At the r²SCAN level, a single layer of NbOI₂-type NbOF₂ (in a form with the cell's two metals shifted opposite ways, on the polar form's lattice) (remark: not checked against measurements) shows an energy difference ΔE (this structure minus the polar one) of -5.88 meV per 8-atom cell. According to r2SCAN with half a core hole, an O atom (of a hydroxyl; neighbours Zn at 1.93 Å (which has 4 O), Zn at 2.01 Å (4 O); H at 0.970 Å; 0.97 Å from the defect) at interstitial H (charge +1; as a hydroxyl; nearest metals Zn at 2.5 Å, Zn at 2.7 Å, Zn at 2.8 Å, Ga at 2.8 Å and Ga at 3.1 Å) in amorphous Ga-Zn oxide (Ga:Zn = 1:2) (1 eV broadening, energy scale calibrated to ZnO's measured peak) (remark: not checked against measurements; a learned potential made the glass; includes a lasting rearrangement of the glass) has an oxygen K-edge photoabsorption cross section at peak 1 of 2 of 1.22 Mb and an O K-edge absorption cross section at the 2nd of 2 peaks of 0.52 Mb. At the HSE06 ΔSCF on r2SCAN geometries level, a substitutional sulfur impurity at the oxygen site paired with a substitutional tin impurity at the hafnium site in monoclinic HfO₂ (space group P2₁/c, no. 14) (charge -2, on the O site with 3 Hf at 2.04 to 2.14 Å, atom: S with 4 Hf at 2.38 to 3.13 Å, 1 Sn at 2.65 Å and 8 O at 2.65 to 3.04 Å, part of the defect) (remark: such values missed their lab check, which had only other elements) shows a S 2p core-level binding energy shift relative to substitutional S on the O site in charge state 0 of -0.56 eV. At the r2SCAN-D4//ωB97X-D3(BJ) level, the initial complex formed between Sn(CH₃O)Cl and CH₃OH in the gas phase before protolytic cleavage to Sn(CH₃O)₂ and HCl (total electron spin 0) (remark: not checked against measurements) shows a H − H(separated reactants) at 298 K of -59.9 kJ mol⁻¹. According to r²SCAN, a Zn atom (bonded to 5 O; to 4 O without the defect; 2.30 Å from the defect) at interstitial H (charge -1; as a hydroxyl; nearest metals Zn at 2.3 Å, Zn at 2.4 Å, Ga at 2.7 Å, Zn at 2.9 Å and Ga at 3.0 Å) in amorphous InGaZnO_x (In/Ga/Zn molar ratio 2/1/3) (remark: such values missed their lab check; a learned potential made the glass; it may ionize in a larger cell; metals trap two of the electrons, and in HSE06 such forms are almost never as stable as charge +1) has a ⁶⁷Zn NMR quadrupolar coupling parameter C_Q of -13.0 MHz and a quadrupolar asymmetry of 0.40. According to r2SCAN+rVV10, dicobalt hexacarbonyl tert-butylacetylene adsorbed on chlorinated rutile TiO2(110), with 2.6 terminal Cl and 2.6 bridging Cl per nm² (0.44 intact molecules per nm²) has a surface deformation energy of 0.20 eV, an adsorbate deformation energy of 0.14 eV, an interaction energy of the strained adsorbate and surface in the distortion/interaction analysis of -1.75 eV and a nonlocal dispersion contribution to the adsorption energy of -0.85 eV. At the r2SCAN+rVV10//rev-vdW-DF2 level, the reaction N2H4* → 2 NH2* on Ru(10-15) precovered with 5.9 C2H5 per nm² (1.35 nm² cell) (remark: the same calculation in rev-vdW-DF2 missed its lab check on clean surfaces' barriers; the layer has a lower arrangement that the search missed; the layer rearranges into a higher form than its reference, and a lower one may exist; the search may have missed a lower arrangement of the layer) shows a transition-state energy relative to the adsorbed reactant of 0.84 eV, an activation energy of the reverse reaction from the separately adsorbed products of 3.24 eV and a transition-state destabilization relative to the clean surface, both energies referenced to the gas (positive = less stable) of 1.54 eV. According to PBEsol on HSE06 geometries, Al on Si's site next to S on O's site in α-quartz SiO2 (space group P3221) (charge +2, spin 1/2, about C1 symmetry, nucleus: S with 1 O at 1.58 Å and 1 Si at 2.35 Å, part of the defect and with the most spin) (remark: the sign means little, as η is near 1) has a ³³S NQCC of -37.0 MHz. At the DD-PBE0 on HSE06 geometries level, a substitutional oxygen impurity at the nitrogen site paired with a substitutional oxygen impurity at the nitrogen site in hexagonal BN (at the measured lattice, charge -1, spin 1/2, about C1 symmetry, nucleus: B with 3 N at 1.44 to 1.48 Å, 3.47 Å from the atom with the most spin) shows an isotropic component of the boron-11 hyperfine interaction of 3.64 MHz, a dipolar hyperfine coupling T of ¹¹B (A∥ = a_iso + 2T) of 2.17 MHz, an e²qQ/h for ¹¹B of 3.45 MHz and a spin-up minus spin-down electron count in the atom's Voronoi cell of 0.032 electrons. At the binary-encounter-Bethe (BEB) theory on G0W0 levels//ωB97X-D3(BJ) level, gaseous TeO2Cl (name: chlorodioxotellurium) (remark: not checked against measurements) shows a total electron impact ionisation cross-section at 12 eV of 0.121 Å², a total electron impact ionisation cross-section at 15 eV of 1.18 Å², a total electron impact ionisation cross-section at 20 eV of 3.53 Å², a total electron impact ionisation cross-section at 30 eV of 6.83 Å², a total electron impact ionisation cross-section at 50 eV of 9.75 Å² and a total electron impact ionisation cross-section at 70 eV of 10.5 Å². According to r2SCAN-D4/SMD//B3LYP-D4, the aqueous Y(OH)F(H₂O)-OY(OH)₂(H₂O) + H₃PO₄ reaction (Y–O cleavage, Y₂O₃ cluster model) (1 M etchant, 3 more waters treated explicitly, bond from the metal to the incoming group forms first) (remark: this method missed its lab check; the change with temperature is unreliable; the vibrations don't confirm a saddle; the metal has fewer neighbors than in many solids, so may react far more easily than its film; the metal may hold too few waters; ωB97M-V's barriers on metals are below measured ones; forms with a further bridge, which can be much lower, were left out) has a log10 of the pseudo-first-order Eyring rate constant per bond in s⁻¹ at 80 °C and 1 mol/L etchant of 7.4 and a log10 of the pseudo-first-order Eyring rate constant per bond in s⁻¹ at 160 °C and 1 mol/L etchant of 8.2. According to HSE06+D3(BJ)//r2SCAN+rVV10, a supported Ni_6 cluster on NH₂- and NH-covered β-Si₃N₄(101̄0) (4.5 and 4.5 per nm², respectively) (prior to any reaction with the substrate) (remark: the same calculation in r2SCAN+rVV10 missed its lab check; an atom lies within the surface; the program warned about an electronic state; the flat form isn't level) has an energy of the heaped or upright form relative to the flat-lying form of -0.55 eV. At the PBEsol + non-self-consistent spin-orbit coupling on rescaled r2SCAN geometries level, a free-standing 1.12 nm thick (111) film of cubic OsAl (space group Pm3̄m, no. 221) (13-layer slab, Al-terminated on both sides) shows a DOS at E_F of 0.860 states/(eV atom). At the LAK on r2SCAN geometries level, a Ga atom (bonded to 4 O at 1.81 to 1.88 Å) (the highest in coupling of 3 such) in amorphous In-Ga-Zn oxide (In:Ga:Zn = 1:2:1) (defect-free, quenched sample 6) (remark: such values missed their lab check; a learned potential made the glass) shows a ⁷¹Ga quadrupole coupling constant (C_Q) of 20.8 MHz. At the ωB97X-D3(BJ) level, the product-side complex on the gas-phase ligand-exchange pathway from TaH(CH₃O)₄ + SiH₄ to TaH₂(CH₃O)₃ + SiH₃OCH₃ (total electron spin 0) shows a tantalum–oxygen distance for the bond that the reaction cleaves of 2.29 Å, a tantalum-oxygen bond order from Mayer analysis for the bond that the reaction breaks of 0.27, a silicon–hydrogen distance for the bond that the reaction cleaves of 2.06 Å, a silicon-hydrogen bond order from Mayer analysis for the bond that the reaction breaks of 0.20, a r(Ta–H) for the bond made in the reaction of 1.84 Å and a MBO(Ta–H) for the bond formed during the reaction of 0.75. According to binary-encounter-Bethe (BEB) theory on G0W0 levels//ωB97X-D3(BJ), gaseous HfCp2Br2 (name: dibromobis(cyclopentadienyl)hafnium) (remark: not checked against measurements) has a total electron impact ionisation cross-section at 70 eV of 37.2 Å², a total electron impact ionisation cross-section at 100 eV of 35.5 Å², a total electron impact ionisation cross-section at 200 eV of 27.4 Å², a total electron impact ionisation cross-section at 500 eV of 15.7 Å² and a total electron impact ionisation cross-section at 1000 eV of 9.45 Å².